Calculated properties

When the initial uptake of Mo(CO)6 after the inhibitor (dimethylamino)trimethylsilane (100 Pa; a layer with a one-molecule gap in each cell wherever it stays) on bare W(110) versus amorphous Si3N4 with 4.3 NH2 and 4.3 NH per nm² (precursor at 10 Pa) is calculated with transition-state theory on rev-vdW-DF2//r2SCAN+rVV10 (no better than guessing on published processes) (remark: this method missed its lab check on sticking probabilities; first steps on ideal surfaces, not a film's selectivity; one patch of a glass that a learned potential made; the slab has a lower form; this approach missed its lab check on selectivity; uptake on W(110) may be too high), the log10 of the uptake rate ratio of W(110) to Si3N4 at 150 °C is 13.2, the log10 of the uptake rate ratio of W(110) to Si3N4 at 250 °C is 11.5 and the log10 of the uptake rate ratio of W(110) to Si3N4 at 350 °C is 10.3.